First-principles data

MgPt2Al (space group I4/mmm, No. 139)
functional: GGA-PBEsol
bulk resistivity at room temperature: 4.2 μΩ-cm

SrAg2PtGe (space group I4mm, No. 107)
functional: GGA-PBEsol
bulk resistivity at room temperature: 20.8 μΩ-cm

Ta2ZrWC2 (space group P3m1), on the lattice of Ta2NbWC2
functional: r²SCAN
remark: doubtful
bulk resistivity at room temperature: 36.0 μΩ-cm

AlRu2B2 (space group P4/mbm, No. 127)
functional: r²SCAN
remark: doubtful
bulk resistivity at room temperature: 168.3 μΩ-cm